Calculated properties

With r2SCAN+rVV10, we obtain for monoclinic Na2USnTe4 (P2/m) an avg. Bader charge (Na) of 0.85 e, an avg. Bader charge (U) of 1.78 e, an avg. Bader charge (Sn) of 0.77 e and an avg. Bader charge (Te) of -1.06 e. With r2SCAN, we obtain for orthorhombic Hf3CoC (Cmcm) an avg. Bader charge (Hf) of 1.41 e, an avg. Bader charge (Co) of -2.00 e and an avg. Bader charge (C) of -2.23 e. With r2SCAN, we obtain for hexagonal LaRh3PtB (P6/mmm) an avg. Bader charge (La) of 1.63 e, an avg. Bader charge (Rh) of -0.32 e, an avg. Bader charge (Pt) of -0.67 e and an avg. Bader charge (B) of 0.01 e. Calculations on rhombohedral Rb4ThPu3Se8 (R-3m) with r2SCAN+rVV10 yield an avg. Bader charge (Rb) of 0.79 e, an avg. Bader charge (Th) of 2.23 e, an avg. Bader charge (Pu) of 1.66 e and an avg. Bader charge (Se) of -1.29 e. With r2SCAN+U, we obtain for triclinic YBi2MnO6 (P1) an avg. Bader charge (Y) of 2.22 e, an avg. Bader charge (Bi) of 1.87 e, an avg. Bader charge (Mn) of 1.83 e and an avg. Bader charge (O) of -1.30 e. Calculations on AgIn2Ga (Amm2) with r2SCAN yield an avg. Bader charge (Ag) of -0.46 e, an avg. Bader charge (In) of 0.31 e and an avg. Bader charge (Ga) of -0.16 e. Calculations on orthorhombic MnAu2Zn8 (Immm) with r2SCAN yield an avg. Bader charge (Mn) of 0.48 e, an avg. Bader charge (Au) of -0.99 e and an avg. Bader charge (Zn) of 0.19 e. Calculations on Y6Pd2N (P21/c) with r2SCAN yield an avg. Bader charge (Y) of 1.36 e, an avg. Bader charge (Pd) of -2.82 e and an avg. Bader charge (N) of -2.07 e. With r2SCAN, we obtain for tetragonal TiGeSe (P4/nmm) an avg. Bader charge (Ti) of 1.51 e, an avg. Bader charge (Ge) of -0.51 e and an avg. Bader charge (Se) of -1.00 e. With r2SCAN, we obtain for trigonal Na2CmF6 (P-3) an avg. Bader charge (Na) of 0.91 e, a Bader partial charge averaged over Cm sites of 2.65 e and an avg. Bader charge (F) of -0.75 e. Calculations on tetragonal Ti2CoPt2CuZn2 (P-4m2) with r2SCAN yield an avg. Bader charge (Ti) of 1.52 e, an avg. Bader charge (Co) of -0.19 e, an avg. Bader charge (Pt) of -1.58 e, an avg. Bader charge (Cu) of -0.25 e and an avg. Bader charge (Zn) of 0.28 e. Calculations on Rb2Mg(SeO3)2 (R-3m) with r2SCAN yield an avg. Bader charge (Rb) of 0.87 e, an avg. Bader charge (Mg) of 1.77 e, an avg. Bader charge (Se) of 1.98 e and an avg. Bader charge (O) of -1.25 e. Calculations on tetragonal Ag2AuSiSe4 (I-42m) with r2SCAN+rVV10 yield an avg. Bader charge (Ag) of 0.35 e, an avg. Bader charge (Au) of 0.12 e, an avg. Bader charge (Si) of 2.16 e and an avg. Bader charge (Se) of -0.74 e. With r2SCAN, we obtain for Zr2Nb4Au3C3 (C2/c) an avg. Bader charge (Zr) of 1.80 e, an avg. Bader charge (Nb) of 1.45 e, an avg. Bader charge (Au) of -1.17 e and an avg. Bader charge (C) of -1.97 e. With r2SCAN, we obtain for orthorhombic CaLa2NpN4 (Fmm2) an avg. Bader charge (Ca) of 1.46 e, an avg. Bader charge (La) of 1.81 e, an avg. Bader charge (Np) of 1.99 e and an avg. Bader charge (N) of -1.77 e. With r2SCAN, we obtain for triclinic CaB4O6F2 (P-1) an avg. Bader charge (Ca) of 1.71 e, an avg. Bader charge (B) of 2.45 e, an avg. Bader charge (O) of -1.63 e and an avg. Bader charge (F) of -0.86 e. With r2SCAN+U, we obtain for tetragonal CsRb2CrO4 (I-42m) an avg. Bader charge (Cs) of 0.86 e, an avg. Bader charge (Rb) of 0.85 e, an avg. Bader charge (Cr) of 2.06 e and an avg. Bader charge (O) of -1.16 e. With r2SCAN+U, we obtain for tetragonal Na2SrUF8 (I-4m2) an avg. Bader charge (Na) of 0.92 e, an avg. Bader charge (Sr) of 1.72 e, an avg. Bader charge (U) of 2.89 e and an avg. Bader charge (F) of -0.81 e. Calculations on triclinic C16H20CaO12P2 (P-1) with r2SCAN+rVV10 yield an avg. Bader charge (Ca) of 1.68 e, an avg. Bader charge (H) of 0.30 e, an avg. Bader charge (C) of 0.10 e, an avg. Bader charge (P) of 3.64 e and an avg. Bader charge (O) of -1.39 e. Calculations on KAgRe2O8 (C2/m) with r2SCAN yield an avg. Bader charge (K) of 0.91 e, an avg. Bader charge (Ag) of 0.81 e, an avg. Bader charge (Re) of 2.90 e and an avg. Bader charge (O) of -0.94 e. With r2SCAN, we obtain for HfIn (P2/m) an avg. Bader charge (Hf) of 0.73 e and an avg. Bader charge (In) of -0.73 e. With r2SCAN, we obtain for cubic HfRuIrAl (F-43m) an avg. Bader charge (Hf) of 1.74 e, an avg. Bader charge (Ru) of -1.32 e, an avg. Bader charge (Ir) of -2.35 e and an avg. Bader charge (Al) of 1.93 e. Calculations on Na3SrEu2Sb3 (Amm2) with r2SCAN+rVV10 yield an avg. Bader charge (Na) of 0.77 e, an avg. Bader charge (Sr) of 1.37 e, an avg. Bader charge (Eu) of 1.26 e and an avg. Bader charge (Sb) of -2.07 e. With r2SCAN, we obtain for tetragonal ScCo4B4 (P4_2/nmc) an avg. Bader charge (Sc) of 1.70 e, an avg. Bader charge (Co) of -0.03 e and an avg. Bader charge (B) of -0.39 e. Calculations on monoclinic Pd3BiSb (C2/m) with r2SCAN yield an avg. Bader charge (Pd) of -0.31 e, an avg. Bader charge (Bi) of 0.43 e and an avg. Bader charge (Sb) of 0.50 e. With r2SCAN+U, we obtain for Ga2V4O9 (C2/c) an avg. Bader charge (Ga) of 1.99 e, an avg. Bader charge (V) of 1.95 e and an avg. Bader charge (O) of -1.31 e. Calculations on monoclinic NaBaTaSe4 (P2_1/m) with r2SCAN+rVV10 yield an avg. Bader charge (Na) of 0.88 e, an avg. Bader charge (Ba) of 1.49 e, an avg. Bader charge (Ta) of 1.81 e and an avg. Bader charge (Se) of -1.05 e. Calculations on orthorhombic SrCaCuAs2 (Cmc2_1) with r2SCAN yield an avg. Bader charge (Sr) of 1.42 e, an avg. Bader charge (Ca) of 1.39 e, an avg. Bader charge (Cu) of 0.04 e and an avg. Bader charge (As) of -1.42 e. With r2SCAN, we obtain for tetragonal NiRhSn4 (I4/mcm) an avg. Bader charge (Ni) of -0.22 e, an avg. Bader charge (Rh) of -0.87 e and an avg. Bader charge (Sn) of 0.27 e. With r2SCAN, we obtain for orthorhombic Pd5Pt6Al (Immm) an avg. Bader charge (Pd) of 0.04 e, an avg. Bader charge (Pt) of -0.39 e and an avg. Bader charge (Al) of 2.16 e. With r2SCAN+rVV10, we obtain for C18H16O5 (P-1) an avg. Bader charge (C) of 0.27 e, an avg. Bader charge (H) of 0.07 e and an avg. Bader charge (O) of -1.17 e. With r2SCAN, we obtain for Sc3Ir2In (P4/mmm) an avg. Bader charge (Sc) of 1.56 e, an avg. Bader charge (Ir) of -1.83 e and an avg. Bader charge (In) of -1.01 e.